Relaxed structures from a DFT study of Br on O's site in HfZrO4 (P21)

They can include metastable forms and reference structures, such as a clean host or a free molecule. Learned potentials proposed many of the starting structures, and made any amorphous part.

A periodic cell (BrHf16O63Zr16, charge -1), relaxed in r2SCAN with forces of up to 0.32 eV/Å left:
96
Lattice="-0.0046 0 10.5321 10.0993 0 5.2652 -0.0023 10.1551 5.266" pbc="T T T"
O 2.124 0.532 1.88
Zr 1.298 2.36 2.31
Zr 3.876 0.01 2.861
O 2.938 3.2 3.287
O 0.089 1.099 3.755
O 0.144 6.345 3.824
O 5.275 1.275 3.878
Br 0.235 3.591 4.351
O 7.902 0.729 4.521
O 2.774 0.83 4.525
O 2.897 5.825 4.558
Hf 3.886 2.583 5.088
Hf 1.097 0.039 5.386
Hf 6.212 0.03 5.402
Hf 1.349 5.323 5.725
O 2.144 8.232 5.915
O 7.291 3.329 6.023
O 2.398 3.454 6.092
O 9.944 1.233 6.364
O 4.824 1.286 6.435
O 4.853 6.356 6.455
O 4.933 3.835 6.692
O 0.166 4.04 6.993
O 2.131 0.738 7.122
O 7.204 0.745 7.124
O 7.171 5.807 7.19
O 2.28 5.96 7.34
Zr 6.214 2.537 7.732
Zr 6.217 7.652 7.709
Zr 1.25 2.57 7.812
Zr 1.131 7.69 7.806
Zr 8.84 5.102 8.004
Zr 3.945 5.079 8.108
O 7.909 8.379 8.575
O 7.861 3.157 8.703
O 2.948 3.279 8.672
O 2.864 8.361 8.65
O 0.199 1.248 9.095
O 5.135 1.245 9.063
O 0.184 6.299 9.128
O 5.226 6.382 9.142
O 5.314 3.849 9.347
O 0.177 8.827 9.33
O 5.227 8.9 9.308
O 0.183 3.753 9.472
O 7.81 0.342 9.707
O 2.83 0.731 9.795
O 7.865 5.888 9.774
O 2.867 5.802 9.892
Hf 8.904 7.621 10.325
Hf 3.992 2.539 10.364
Hf 3.838 7.624 10.367
Hf 8.299 2.101 10.518
Hf 6.078 0.047 10.691
Hf 1.162 5.058 10.711
Hf 6.249 5.163 10.742
O 2.249 3.236 11.225
O 2.174 8.386 11.23
O 7.247 8.407 11.208
O 7.513 3.664 11.481
O 9.885 1.351 11.698
O 4.67 1.219 11.846
O 4.832 6.38 11.753
O 9.889 6.429 11.752
O 4.886 3.837 11.888
O 4.839 8.912 11.883
O 9.918 8.887 11.874
O 7.342 0.824 12.306
O 2.141 5.786 12.469
O 7.193 5.925 12.454
Zr 6.219 2.526 12.881
Zr 1.144 7.61 12.97
Zr 6.202 7.671 12.99
Zr 8.886 10.08 13.229
Zr 8.952 0.036 13.307
Zr 8.837 5.029 13.315
Zr 3.858 5.083 13.319
Zr 3.8 10.152 13.266
O 7.982 8.197 13.797
O 7.925 3.22 13.922
O 2.849 8.322 13.858
O 5.233 6.365 14.385
O 0.173 8.867 14.541
O 5.229 3.838 14.592
O 5.205 8.901 14.55
O 7.89 5.789 15.121
Hf 8.898 2.524 15.644
Hf 3.885 7.627 15.61
Hf 8.864 7.604 15.602
Hf 6.198 5.084 15.949
Hf 1.18 10.091 15.889
O 7.182 8.328 16.482
O 9.864 6.337 16.985
O 4.808 8.886 17.185
O 9.877 8.905 17.155
O 9.948 3.773 17.292

A periodic cell (BrHf16O63Zr16, charge -3), relaxed in r2SCAN with forces of up to 0.39 eV/Å left:
96
Lattice="-0.0046 0 10.5321 10.0993 0 5.2652 -0.0023 10.1551 5.266" pbc="T T T"
Zr 1.682 1.956 2.401
Zr 3.838 0.02 2.709
O 3.13 3.286 3.342
Br 0.589 3.807 3.835
O 0.097 1.193 3.907
O 5.261 1.31 3.896
O 0.139 6.46 3.879
O 2.718 0.918 4.442
O 7.918 0.743 4.581
O 2.935 5.779 4.576
Hf 3.918 2.622 5.086
Hf 6.214 0.04 5.414
Hf 1.128 0.079 5.426
Hf 1.314 5.392 5.679
O 2.034 7.968 5.817
O 7.181 3.248 5.95
O 2.304 3.425 6.074
O 4.836 1.289 6.449
O 9.907 1.338 6.499
O 4.817 6.368 6.474
O 4.868 3.84 6.672
O 7.179 0.697 7.196
O 2.156 0.764 7.166
O 7.127 5.856 7.176
O 2.159 5.802 7.397
O 1.799 9.954 7.412
Zr 1.194 2.647 7.723
Zr 6.148 7.688 7.717
Zr 6.215 2.574 7.751
Zr 1.203 7.8 7.771
Zr 3.884 0.019 8.014
Zr 8.93 0.045 7.999
Zr 8.822 5.233 7.964
Zr 3.907 5.032 8.189
O 7.982 3.267 8.597
O 3.011 8.166 8.609
O 7.916 8.339 8.574
O 2.901 3.158 8.75
O 0.213 1.346 9.144
O 5.201 1.268 9.116
O 5.244 6.386 9.15
O 5.381 3.875 9.242
O 0.184 6.426 9.173
O 0.261 3.874 9.275
O 0.163 8.913 9.331
O 5.264 8.932 9.313
O 2.939 0.389 9.846
O 7.847 0.755 9.812
O 7.892 5.82 9.832
O 2.895 5.78 9.922
Hf 8.902 7.66 10.33
Hf 8.798 2.465 10.371
Hf 3.87 7.623 10.369
Hf 3.574 2.255 10.592
Hf 6.203 5.065 10.696
Hf 1.139 5.119 10.787
O 7.248 3.289 11.25
O 7.192 8.339 11.193
O 2.188 8.454 11.185
O 2.164 3.484 11.423
O 4.975 1.234 11.722
O 4.874 6.356 11.728
O 9.899 1.373 11.762
O 9.866 6.466 11.829
O 9.766 8.925 11.818
O 4.896 3.802 11.932
O 9.959 3.938 11.888
O 4.857 8.901 11.894
O 7.244 0.721 12.429
O 7.216 5.783 12.464
O 2.139 5.926 12.485
Zr 6.224 2.562 13.024
Zr 6.236 7.632 12.966
Zr 1.154 7.723 12.994
Zr 3.844 5.081 13.281
Zr 8.95 5.144 13.343
Zr 8.925 0.084 13.356
O 2.934 8.275 13.79
O 7.938 8.338 13.849
O 7.988 3.258 13.858
O 5.239 6.367 14.387
O 5.281 8.887 14.515
O 0.17 8.96 14.524
O 5.345 3.857 14.593
O 7.891 5.855 15.113
Hf 3.874 7.618 15.559
Hf 8.905 7.67 15.605
Hf 8.963 2.625 15.652
Hf 6.186 10.15 15.912
Hf 6.194 5.112 15.959
Hf 1.141 10.144 15.997
O 7.202 8.364 16.483
O 9.62 4.058 16.96
O 9.884 6.502 17.041
O 4.787 8.882 17.085
O 9.876 8.999 17.158

A periodic cell (BrHf16O63Zr16, charge -2, atomic moments summing to 0.7 μB), relaxed in r2SCAN with forces of up to 0.25 eV/Å left:
96
Lattice="-0.0046 0 10.5321 10.0993 0 5.2652 -0.0023 10.1551 5.266" pbc="T T T"
O 2.094 0.069 1.861
Zr 1.68 1.958 2.506
O 3.083 3.274 3.337
O 0.08 1.092 3.797
O 5.309 1.334 3.912
O 0.179 6.368 3.903
Br 0.433 3.642 4.085
O 2.702 0.926 4.411
O 7.876 0.718 4.529
O 2.919 5.759 4.58
Hf 3.918 2.632 5.117
Hf 1.147 0.035 5.421
Hf 6.187 0.027 5.425
Hf 1.308 5.346 5.705
O 2.003 7.994 5.807
O 7.225 3.257 5.959
O 2.36 3.444 6.095
O 10.031 1.275 6.406
O 4.817 1.283 6.458
O 4.835 6.353 6.487
O 4.92 3.84 6.705
O 2.202 0.729 7.136
O 7.203 0.732 7.128
O 7.173 5.828 7.199
O 2.207 5.879 7.385
Zr 1.189 2.568 7.748
Zr 6.242 2.554 7.73
Zr 6.142 7.755 7.718
Zr 1.207 7.757 7.764
Zr 8.836 5.149 7.991
Zr 3.879 0.044 8.074
Zr 3.925 5.088 8.135
Zr 4 10.129 8.064
O 7.958 8.205 8.61
O 2.922 3.242 8.672
O 7.907 3.197 8.658
O 2.935 8.247 8.664
O 0.129 1.247 9.062
O 5.197 1.315 9.137
O 0.236 6.347 9.199
O 5.233 6.386 9.177
O 0.211 8.86 9.303
O 0.259 3.78 9.364
O 5.28 3.846 9.356
O 5.174 8.885 9.416
O 7.766 0.536 9.704
O 7.914 5.809 9.847
O 2.835 0.728 9.858
O 2.898 5.717 9.95
Hf 3.907 2.559 10.365
Hf 3.826 7.585 10.419
Hf 8.909 7.594 10.361
Hf 8.559 2.185 10.475
Hf 6.226 5.163 10.716
Hf 1.137 5.026 10.787
O 2.165 8.389 11.238
O 7.22 8.367 11.222
O 2.204 3.149 11.336
O 7.246 3.456 11.265
O 10.034 1.395 11.638
O 4.882 1.297 11.783
O 4.858 6.388 11.79
O 9.866 6.44 11.849
O 9.856 8.909 11.829
O 4.873 3.851 11.924
O 4.84 8.915 11.948
O 7.517 1.157 12.083
O 10.085 3.975 12.085
O 2.145 5.822 12.489
O 7.207 5.823 12.487
Zr 6.232 2.651 13.019
Zr 1.127 7.662 12.996
Zr 6.226 7.66 13.008
Zr 8.889 10.114 13.225
Zr 3.861 5.102 13.336
Zr 8.941 5.128 13.366
O 8 8.247 13.82
O 7.959 3.298 13.9
O 2.859 8.36 13.863
O 5.248 6.381 14.417
O 0.13 8.875 14.506
O 5.308 3.878 14.614
O 5.262 8.914 14.554
O 7.923 5.829 15.147
Hf 8.973 2.565 15.648
Hf 3.857 7.596 15.568
Hf 8.943 7.628 15.607
Hf 1.103 10.087 15.826
Hf 6.236 5.117 15.997
Hf 6.158 10.047 16.133
O 7.235 8.317 16.465
O 9.902 6.421 17.041
O 4.607 8.825 17.033
O 9.728 3.926 17.074
O 9.866 8.956 17.145
Zr 8.681 10.064 18.581

A periodic cell (BrHf16O63Zr16, atomic moments summing to 0.7 μB), relaxed in r2SCAN with forces of up to 0.34 eV/Å left:
96
Lattice="-0.0046 0 10.5321 10.0993 0 5.2652 -0.0023 10.1551 5.266" pbc="T T T"
O 2.049 0.013 1.907
Zr 1.704 1.942 2.495
O 3.131 3.239 3.317
O 0.118 1.173 3.851
O 5.259 1.29 3.924
Br 0.569 3.781 3.881
O 0.14 6.419 3.884
O 2.688 0.906 4.426
O 7.923 0.712 4.586
O 2.915 5.795 4.565
Hf 3.914 2.615 5.121
Hf 1.117 0.033 5.446
Hf 6.217 0.026 5.442
Hf 1.3 5.379 5.673
O 2.031 8 5.831
O 7.204 3.248 5.945
O 2.304 3.44 6.057
O 10.041 1.298 6.436
O 4.829 1.285 6.473
O 4.813 6.362 6.478
O 4.896 3.842 6.688
O 2.162 0.766 7.135
O 7.205 0.734 7.182
O 7.134 5.835 7.175
O 2.159 5.842 7.384
Zr 1.181 2.617 7.701
Zr 6.249 2.572 7.719
Zr 6.181 7.656 7.723
Zr 1.18 7.76 7.774
Zr 8.834 5.199 7.945
Zr 8.913 0.012 7.999
Zr 3.849 0.041 8.058
Zr 3.898 5.08 8.129
Zr 3.914 10.119 8.09
O 2.911 3.226 8.648
O 7.952 3.279 8.617
O 2.95 8.228 8.649
O 7.901 8.326 8.588
O 0.182 1.28 9.091
O 5.213 1.291 9.137
O 0.203 6.375 9.182
O 5.247 6.365 9.155
O 0.257 3.816 9.274
O 5.277 3.828 9.333
O 0.185 8.894 9.314
O 5.237 8.91 9.34
O 7.835 0.726 9.823
O 7.894 5.816 9.822
O 2.844 0.699 9.874
O 2.902 5.728 9.933
Hf 8.881 7.626 10.348
Hf 8.753 2.439 10.389
Hf 3.886 2.562 10.364
Hf 3.852 7.593 10.4
Hf 6.154 0.003 10.694
Hf 6.223 5.108 10.715
Hf 1.129 5.048 10.754
O 7.2 8.35 11.224
O 2.185 8.411 11.222
O 2.181 3.153 11.323
O 7.208 3.278 11.255
O 9.88 1.332 11.733
O 4.82 1.275 11.751
O 4.868 6.367 11.758
O 9.855 6.447 11.837
O 9.829 8.921 11.849
O 4.875 3.831 11.913
O 9.949 3.911 11.898
O 4.842 8.908 11.937
O 7.172 0.732 12.441
O 2.143 5.82 12.47
O 7.205 5.783 12.466
Zr 6.205 2.57 13.043
Zr 6.225 7.645 12.995
Zr 1.152 7.655 12.988
Zr 8.872 0.045 13.329
Zr 3.866 5.094 13.314
Zr 8.934 5.117 13.347
O 7.969 3.241 13.865
O 7.945 8.338 13.858
O 2.863 8.363 13.867
O 5.235 6.378 14.406
O 0.13 8.898 14.524
O 5.313 3.853 14.604
O 5.236 8.911 14.563
O 7.895 5.847 15.113
Hf 8.967 2.578 15.644
Hf 3.87 7.612 15.594
Hf 8.906 7.649 15.611
Hf 1.103 10.087 15.849
Hf 6.207 5.106 15.955
O 7.207 8.371 16.49
O 9.684 3.977 16.989
O 9.9 6.443 17.02
O 4.804 8.884 17.149
O 9.879 8.948 17.171

A periodic cell (BrHf32O127Zr32, charge +1), relaxed in r2SCAN with forces of up to 0.10 eV/Å left:
192
Lattice="10.1016 -10.1551 -0.0009 -10.1016 -10.1551 0.0009 -10.097 0 -10.5312" pbc="T T T"
Hf -13.977 -15.239 -10.393
Hf -8.937 -15.199 -10.386
Hf -13.953 -10.156 -10.367
Hf -8.919 -10.141 -10.359
Hf -3.866 -10.148 -10.362
Hf -13.988 -5.069 -10.356
Hf -8.921 -5.06 -10.364
O -2.868 -6.891 -9.855
O -7.95 -1.891 -9.931
O -7.926 -17.022 -9.8
O -12.922 -11.956 -9.842
O -2.869 -11.975 -9.843
O -7.889 -11.947 -9.835
O -12.948 -6.878 -9.829
O -7.893 -6.865 -9.839
O -10.272 -18.972 -9.382
O -5.228 -3.816 -9.352
O -5.251 -13.956 -9.323
O -10.289 -13.915 -9.333
O -15.338 -8.89 -9.271
O -10.295 -8.865 -9.33
O -5.235 -8.878 -9.326
O -10.285 -3.787 -9.322
O -10.359 -16.404 -9.159
O -0.223 -11.395 -9.224
O -5.243 -16.497 -9.133
O -15.261 -11.455 -9.104
O -10.265 -11.394 -9.137
O -5.221 -11.415 -9.124
O -10.278 -6.325 -9.135
O -5.224 -6.342 -9.129
O -12.993 -14.552 -8.635
O -7.973 -14.552 -8.597
O -2.887 -14.53 -8.61
O -13.017 -9.471 -8.572
O -7.934 -9.437 -8.613
O -2.869 -9.44 -8.617
O -7.935 -4.367 -8.607
Br -8.023 -19.862 -8.393
Zr -13.893 -12.762 -8.076
Zr -8.907 -12.663 -8.068
Zr -3.852 -12.678 -8.061
Zr -13.932 -7.559 -8.078
Zr -8.906 -7.589 -8.071
Zr -3.858 -7.6 -8.062
Zr -8.865 -2.496 -8.103
Zr -9.042 -17.514 -8.022
Zr -1.162 -10.116 -7.752
Zr -11.302 -15.152 -7.705
Zr -6.237 -15.214 -7.728
Zr -11.26 -10.132 -7.732
Zr -6.221 -10.138 -7.738
Zr -6.227 -5.068 -7.735
Zr -11.255 -5.036 -7.733
Zr -15.881 -10.242 -7.562
O -7.247 -17.049 -7.16
O -12.205 -12.015 -7.21
O -7.186 -11.985 -7.2
O -2.125 -11.959 -7.21
O -12.237 -6.898 -7.188
O -7.196 -6.909 -7.19
O -2.15 -6.879 -7.189
O -7.067 -1.932 -7.198
O -4.859 -13.956 -6.675
O -9.906 -13.923 -6.658
O -9.895 -8.858 -6.677
O -4.852 -8.88 -6.667
O 0.17 -8.78 -6.656
O -9.884 -3.764 -6.678
O -4.849 -3.829 -6.671
O -4.866 -16.491 -6.483
O -9.944 -16.415 -6.452
O -9.878 -11.394 -6.482
O -4.834 -11.414 -6.465
O 0.238 -11.372 -6.495
O -14.792 -8.846 -6.547
O -9.893 -6.316 -6.47
O -4.846 -6.348 -6.462
O -14.792 -11.48 -6.393
O -7.244 -14.479 -5.965
O -2.183 -14.463 -5.977
O -7.231 -9.41 -5.966
O -2.188 -9.403 -5.971
O -2.216 -4.298 -5.965
O 3.004 -9.472 -5.894
O -12.231 -9.448 -5.93
O -7.225 -4.367 -5.941
Hf -1.142 -12.659 -5.457
Hf -6.217 -17.764 -5.413
Hf -11.248 -12.662 -5.437
Hf -6.205 -12.681 -5.444
Hf -11.257 -7.6 -5.439
Hf -6.213 -7.612 -5.437
Hf -1.186 -7.605 -5.416
Hf -6.223 -2.576 -5.418
Hf -8.91 -15.205 -5.081
Hf -3.861 -15.219 -5.115
Hf -8.91 -10.136 -5.109
Hf -3.865 -10.144 -5.097
Hf 1.221 -10.132 -5.084
Hf -8.926 -5.06 -5.099
Hf -3.878 -5.083 -5.088
Hf -13.901 -10.124 -4.999
O -2.847 -17.026 -4.578
O 2.213 -11.954 -4.576
O -7.886 -11.949 -4.579
O -2.827 -11.94 -4.575
O -7.894 -6.873 -4.561
O -2.859 -6.874 -4.554
O 2.2 -6.875 -4.569
O -2.788 -1.759 -4.511
O -5.235 -13.949 -4.078
O -0.191 -13.939 -4.074
O -10.284 -8.872 -4.083
O -5.24 -8.877 -4.056
O -0.183 -8.871 -4.065
O -5.234 -3.815 -4.054
O -0.191 -3.797 -4.073
O 4.867 -8.858 -4.009
O -5.231 -16.479 -3.88
O -0.178 -16.484 -3.873
O -10.259 -11.416 -3.894
O -5.218 -11.412 -3.86
O -0.153 -11.397 -3.883
O 4.895 -11.415 -3.852
O -0.174 -6.337 -3.862
O -5.235 -6.346 -3.85
O -2.89 -14.522 -3.356
O -2.886 -19.549 -3.313
O -7.936 -14.525 -3.348
O 2.161 -14.521 -3.338
O -7.936 -9.443 -3.34
O -2.888 -9.438 -3.337
O 2.161 -9.449 -3.329
O -2.886 -4.373 -3.341
Zr -3.889 -17.72 -2.791
Zr -8.904 -12.702 -2.834
Zr -3.853 -12.679 -2.81
Zr 1.195 -12.673 -2.803
Zr -8.909 -7.59 -2.824
Zr -3.874 -7.608 -2.783
Zr 1.188 -7.602 -2.789
Zr -3.873 -2.543 -2.787
Zr -6.225 -15.219 -2.475
Zr -1.181 -15.21 -2.479
Zr -11.315 -10.172 -2.53
Zr -6.228 -10.146 -2.468
Zr -1.171 -10.138 -2.478
Zr 3.884 -10.137 -2.455
Zr -6.237 -5.072 -2.457
Zr -1.18 -5.076 -2.469
O -2.164 -17.039 -1.936
O -7.212 -11.975 -1.938
O -2.145 -11.974 -1.938
O 2.905 -11.988 -1.929
O -7.212 -6.908 -1.898
O -2.155 -6.912 -1.921
O 2.907 -6.912 -1.933
O -2.182 -1.832 -1.917
O -9.961 -8.899 -1.481
O -4.864 -13.957 -1.423
O 0.188 -13.955 -1.411
O -4.891 -8.881 -1.37
O 0.183 -8.876 -1.399
O 5.254 -8.873 -1.387
O -4.869 -3.809 -1.392
O 0.183 -3.817 -1.41
O -9.956 -11.478 -1.309
O -4.86 -16.49 -1.213
O 0.202 -16.506 -1.208
O -4.859 -11.418 -1.188
O 0.211 -11.409 -1.212
O 5.247 -11.414 -1.195
O -4.862 -6.347 -1.185
O 0.205 -6.342 -1.2
O -2.198 -14.481 -0.709
O 2.849 -14.483 -0.694
O -7.303 -9.408 -0.688
O -2.196 -9.41 -0.693
O 2.858 -9.407 -0.698
O 7.921 -9.435 -0.708
O -2.205 -4.352 -0.696
O 2.864 -4.352 -0.716
Hf -1.207 -17.758 -0.197
Hf -6.226 -12.715 -0.18
Hf -1.155 -12.676 -0.185
Hf 3.884 -12.681 -0.166
Hf -1.16 -7.603 -0.172
Hf 3.879 -7.614 -0.164
Hf -1.205 -2.566 -0.172
Hf -9.071 -10.194 -0.088
Hf -6.242 -7.61 -0.149

A periodic cell (BrHf32O127Zr32, charge -1), relaxed in r2SCAN with forces of up to 0.20 eV/Å left:
192
Lattice="10.1016 -10.1551 -0.0009 -10.1016 -10.1551 0.0009 -10.097 0 -10.5312" pbc="T T T"
Hf -13.969 -15.231 -10.374
Hf -8.933 -15.21 -10.39
Hf -8.9 -10.16 -10.39
Hf -3.862 -10.144 -10.378
Hf -8.942 -5.104 -10.367
Hf -14.008 -5.009 -10.373
Hf -13.942 -10.213 -10.248
O -8.008 -1.924 -9.978
O -2.867 -11.967 -9.852
O -12.894 -11.944 -9.855
O -2.864 -6.899 -9.863
O -12.946 -6.692 -9.856
O -7.927 -17.034 -9.816
O -7.89 -11.97 -9.836
O -7.874 -6.865 -9.839
O -10.259 -18.978 -9.394
O -10.154 -8.87 -9.41
O -5.237 -3.839 -9.361
O -10.279 -13.918 -9.345
O -5.273 -13.929 -9.319
O -15.472 -11.527 -9.286
O -15.26 -8.872 -9.268
O -5.222 -8.877 -9.341
O -10.303 -3.805 -9.337
O -5.264 -16.473 -9.153
O -10.361 -16.411 -9.167
O -10.263 -11.396 -9.158
O -0.228 -11.394 -9.231
O -5.217 -11.404 -9.137
O -10.281 -6.354 -9.089
O -5.21 -6.351 -9.13
O -12.653 -8.995 -8.883
O -12.967 -14.523 -8.666
O -7.986 -14.571 -8.597
O -2.892 -14.478 -8.612
O -7.893 -9.464 -8.626
O -2.862 -9.444 -8.63
O -7.946 -4.384 -8.616
Br -7.954 -19.859 -8.41
Zr -13.959 -12.659 -8.099
Zr -8.925 -12.659 -8.069
Zr -3.85 -12.662 -8.062
Zr -8.916 -7.637 -8.079
Zr -3.852 -7.606 -8.068
Zr -13.923 -7.498 -8.117
Zr -8.849 -2.51 -8.129
Zr -9.039 -17.525 -8.039
Zr -11.416 -10.224 -7.769
Zr -1.148 -10.117 -7.765
Zr -6.221 -5.066 -7.75
Zr -6.246 -15.203 -7.727
Zr -11.323 -15.137 -7.716
Zr -6.214 -10.146 -7.748
Zr -11.261 -5.032 -7.743
Zr -15.782 -10.293 -7.637
O -7.254 -17.043 -7.17
O -12.154 -12.121 -7.209
O -7.181 -12.001 -7.212
O -2.123 -11.943 -7.212
O -7.192 -6.927 -7.205
O -2.148 -6.882 -7.206
O -7.073 -1.997 -7.225
O -12.277 -6.808 -7.148
O -9.891 -13.941 -6.658
O -4.861 -13.946 -6.681
O -9.952 -8.883 -6.721
O -4.854 -8.887 -6.678
O 0.175 -8.788 -6.682
O -9.883 -3.771 -6.682
O -4.846 -3.85 -6.671
O -14.748 -8.83 -6.583
O -4.884 -16.47 -6.489
O -9.941 -16.431 -6.457
O -9.873 -11.414 -6.491
O -4.831 -11.417 -6.474
O 0.245 -11.372 -6.509
O -4.842 -6.364 -6.47
O -9.896 -6.332 -6.465
O -4.751 -1.39 -6.327
O -7.241 -14.486 -5.963
O -2.191 -14.43 -5.977
O -12.262 -9.466 -5.981
O -7.247 -9.41 -5.981
O -2.189 -9.394 -5.993
O 3.008 -9.459 -5.878
O -7.226 -4.41 -5.944
O -2.19 -4.347 -5.943
Hf -1.135 -12.651 -5.466
Hf -11.264 -7.613 -5.474
Hf -6.223 -7.612 -5.455
Hf -6.221 -17.776 -5.441
Hf -11.233 -12.688 -5.433
Hf -6.207 -12.683 -5.448
Hf -1.184 -7.606 -5.429
Hf -6.244 -2.608 -5.426
Hf -8.907 -15.227 -5.086
Hf -3.857 -15.221 -5.127
Hf -8.929 -10.144 -5.138
Hf -3.865 -10.139 -5.113
Hf 1.244 -10.127 -5.109
Hf -8.939 -5.072 -5.108
Hf -3.881 -5.084 -5.105
Hf -13.93 -10.136 -5.022
O -2.847 -17.031 -4.582
O -7.896 -11.962 -4.59
O 2.211 -11.957 -4.586
O -2.821 -11.924 -4.58
O -7.9 -6.883 -4.566
O -2.859 -6.881 -4.564
O 2.201 -6.891 -4.571
O -2.778 -1.756 -4.52
O -5.228 -13.95 -4.087
O -0.196 -13.947 -4.081
O -10.294 -8.881 -4.109
O -5.247 -8.881 -4.076
O -0.18 -8.881 -4.097
O -5.233 -3.818 -4.056
O -0.181 -3.817 -4.068
O 4.863 -8.863 -4.021
O -5.229 -16.485 -3.885
O -0.181 -16.498 -3.88
O -10.257 -11.424 -3.899
O -5.228 -11.412 -3.892
O -0.147 -11.409 -3.906
O -0.174 -6.351 -3.853
O -5.24 -6.348 -3.861
O 4.903 -11.418 -3.83
O -7.927 -14.528 -3.359
O -2.896 -14.539 -3.36
O 2.161 -14.519 -3.352
O -7.938 -9.448 -3.356
O -2.895 -9.433 -3.372
O -2.882 -19.546 -3.349
O 2.15 -9.468 -3.322
O -2.885 -4.377 -3.347
Zr -3.885 -17.721 -2.806
Zr -8.907 -12.714 -2.841
Zr -3.862 -12.67 -2.817
Zr 1.188 -12.673 -2.816
Zr -8.906 -7.607 -2.833
Zr -3.881 -7.614 -2.787
Zr 1.164 -7.626 -2.77
Zr -3.861 -2.545 -2.799
Zr -6.227 -15.235 -2.478
Zr -1.187 -15.216 -2.491
Zr -11.317 -10.172 -2.545
Zr -1.187 -10.157 -2.508
Zr -6.21 -10.14 -2.476
Zr 3.889 -10.134 -2.468
Zr -6.239 -5.073 -2.469
Zr -1.192 -5.116 -2.446
O -7.216 -11.966 -1.959
O -2.118 -12.025 -1.974
O -2.161 -17.046 -1.944
O 2.895 -11.981 -1.933
O -7.217 -6.906 -1.905
O -2.178 -6.934 -1.909
O 2.899 -6.927 -1.942
O -2.191 -1.802 -1.918
O -9.96 -8.913 -1.492
O -4.87 -13.96 -1.43
O 0.195 -13.972 -1.422
O -4.92 -8.855 -1.391
O 0.157 -8.915 -1.442
O 5.264 -8.874 -1.401
O -4.89 -3.789 -1.41
O 0.176 -3.843 -1.417
O -9.96 -11.485 -1.319
O -4.823 -11.409 -1.252
O -4.859 -16.491 -1.215
O 0.203 -16.517 -1.217
O 0.218 -11.433 -1.231
O 5.241 -11.408 -1.195
O 0.157 -6.393 -1.157
O -4.872 -6.322 -1.194
O -2.23 -9.469 -0.778
O -2.193 -14.491 -0.723
O 2.849 -14.486 -0.7
O -7.301 -9.411 -0.698
O 2.872 -9.401 -0.709
O 7.923 -9.429 -0.723
O 2.842 -4.389 -0.732
O -2.238 -4.295 -0.732
Hf -1.2 -17.761 -0.203
Hf -6.237 -12.722 -0.224
Hf -1.143 -12.691 -0.204
Hf 3.877 -12.673 -0.177
Hf -6.226 -7.613 -0.165
Hf 3.882 -7.61 -0.168
Hf -1.202 -2.564 -0.182
Hf -9.057 -10.212 -0.084
Hf -1.276 -7.723 -0.092
